Compound & Case & Theory & Remark & CBM effective mass [m_e] \\
\hline
CaCl2 & sheet, εyy = +3%, other strain components zero, y in-plane and ⊥ shortest lattice vector & PBEsol & doubtful & 0.99 \\